According to rev-vdW-DF2, the reaction Si(CH3)(N(CH3)2)* → SiN(CH3)2* + CH3* on W(110) has a C-Si bond length in the transition state (breaking bond) of 2.49 angstrom, a ν‡ (magnitude of the imaginary frequency, fixed slab) of 208 cm⁻¹, a net adsorbate charge at the transition state from Bader analysis of -0.57 e and a zero-point energy correction to the forward activation energy of -0.06 eV. At the rev-vdW-DF2 level, the bond scission of adsorbed SiFCH₃ that gives CH₃* and SiF* on the Si-terminated (110) surface of Mo₅Si₃ shows a C-Si bond length in the transition state (breaking bond) of 2.31 angstrom, a ν‡ (magnitude of the imaginary frequency, fixed slab) of 235 cm⁻¹, a net adsorbate charge at the transition state from Bader analysis of -0.47 e and a zero-point energy correction to the forward activation energy of -0.03 eV.